Calculated properties

- Ti2N [No. 136], interstitial carbon, competing low-energy geometry, C–Ti coordination number 6, d(C–nearest ideal Ti site) = 1.78 Å: r²SCAN partial charge on carbon from Bader analysis -1.87 e, carbon atomic volume V from Bader partitioning 11.9 Å3
- the gas-phase dissociative ionization e⁻ + InCl3(py) → InCl3⁺ + pyridine + 2 e⁻, py: pyridine: B2GP-PLYP-D3(BJ)//ωB97X-D3(BJ) (remark: not checked against measurements) thermodynamic threshold energy at 0 K 12.50 eV
- neutral Mg atom interacting with a neutral Fe atom in vacuum, CM-frame energies, classical scattering off the repulsive wall of the lowest electronic state found: scalar-relativistic LDA (remark: not checked against measurements) elastic momentum-transfer cross section Q_m at 100 eV 2.79 Å², elastic momentum-transfer cross section Q_m at 300 eV 1.61 Å², elastic momentum-transfer cross section Q_m at 1000 eV 0.746 Å², elastic momentum-transfer cross section Q_m at 3000 eV 0.344 Å²
- wurtzite GaN with Lu on 16.7% of the cation sites, (0001) film at -1% biaxial strain, one quasi-random Ga40Lu8N48 cell, lowest unconstrained path found for polarization reversal in 48 formula units: r²SCAN (remark: not checked against measurements) ferroelectric switching barrier 98.0 meV per formula unit